DFT results

Ti₂VBN₂ (space group Cmcm), non-spin-polarized by DFT (PBE) → modulus of rigidity 191 GPa, Young modulus 464 GPa